Calculated properties

bare GaAs(110) surface, surface As atom (bonded to 3 Ga, and to Ti of the adsorbate; 0.4 Å below the adsorbate-free surface's top heavy atom) beside intact adsorbed TiCl4, coverage = 0.74/nm2 by r²SCAN ΔSCF on r²SCAN+rVV10 geometries (remark: its lab check passed, but had no case like this; its calibration, in a metal, may not carry over) => As 3d5/2 core-level binding energy (CLBE, from the surface's pre-adsorption vacuum level, aligned to one measured peak) 45.85 eV
clean β-Si3N4(0001) slab, As atom (bonded to 3 H, and to Si of the surface) of intact adsorbed AsH3, coverage = 0.67/nm2 by r²SCAN ΔSCF on r²SCAN+rVV10 geometries (remark: its lab check passed, but had no case like this; the surface is metastable, as it has a lower form; its calibration, in a metal, may not carry over; at best metastable, as a reacted form is lower) => As 3d5/2 core-level binding energy (CLBE, from the surface's pre-adsorption vacuum level, aligned to one measured peak) 49.26 eV
adsorbate-free Cu (100) facet, As atom (bonded to 3 H, and to Cu of the surface) of intact adsorbed AsH3, coverage = 0.99/nm2 by RPBE ΔSCF on r²SCAN+rVV10 geometries (remark: its lab check passed, but had no case like this; its calibration, in a metal, may not carry over) => EB(As 3d5/2) (EF = 0, calibrated to one experimental line) 42.77 eV